Calculated properties

PBE predicts that NaCuB2Te4 (I422) (under an applied pressure of 8 GPa) has a D(E) averaged from about 0.2 eV below to about 0.2 eV above EF of 0.145 states/eV per atom.